* wurtzite AlN (space group P63mc), Pb on Al's site, charge +1: r2SCAN + T-matrix (remark: not checked against measurements; the defect's scattering is probably a little low; a charged defect's resonance can depend on the cell's size) lowest resonant phonon-scattering frequency, sharp or broad, from the scattering phase shifts 3.0 THz